DFT results

Formula; Symmetry; System; Functional; net magnetic moment of the simulation cell (spin only) [μ_B]
Sr₂OTe; P4/nmm, tetragonal; phosphorus substitutional on tellurium (PTe), on 1 of 8 sublattice sites; GGA-PBEsol; 1